Calculated properties

Si(100)-(2×1):H (one H on each dimer atom) with 6.8 H per nm² replaced by F, removal of one surface atom as SiF(g), 1.18 nm² surface cell
functional: HSE06//r2SCAN+rVV10
remark: not checked against measurements; an upper bound
removal energy at the easiest site found, with any ligands taken from the surface: 5.99 eV

Br-adsorbed Cu(111) (θ = 6.1 Br/nm², initially adsorbate-free surface), removal of one surface atom as Cu(g), 0.66 nm² surface cell
functional: RPBE//r2SCAN+rVV10
remark: not checked against measurements; an upper bound
removal energy at the easiest site found, with any ligands taken from the surface: 3.30 eV

initially bare Si0.5Ge0.5(100), with buckled dimers (p(2×2)), after adsorbing 6.5 Br per nm², removal of one surface atom as GeBr4(g), 1.23 nm² surface cell
functional: RPBE//r2SCAN+rVV10
remark: not checked against measurements; an upper bound; one random arrangement of the alloy
removal energy at the easiest site found, with any ligands taken from the surface: 4.57 eV

F-adsorbed Al(100) (θ = 12.6 F/nm², initially adsorbate-free surface), removal of one surface atom as AlF3(g), 1.27 nm² surface cell
functional: RPBE//r2SCAN+rVV10
remark: not checked against measurements; a rebuilt layer, which a real surface needn't reach; an upper bound
removal energy at the easiest site found, with any ligands taken from the surface: 2.03 eV